We ran r2SCAN ΔSCF on a Ti atom occupying an In lattice site in InP (charge +1, atom: P with 1 Ti at 2.40 Å and 3 In at 2.61 Å, 2.4 Å from the defect) (remark: such values missed their lab check, which had only other elements; one k-point can split like atoms by about 0.3 eV) and found that its EB(P 2p) − EB(P 2p, perfect crystal) is 0.23 eV, its initial-state component of the phosphorus 2p XPS chemical shift, referenced to the defect-free host is 0.21 eV and its ΔEB(P 2p) due to final-state effects (vs. the pristine host) is 0.02 eV.